MACE-MPA-0 (machine-learned potential) run on La2CoGa10 [I4/mmm] finished: elastic constant C44 = 6.16 GPa, νH = 0.377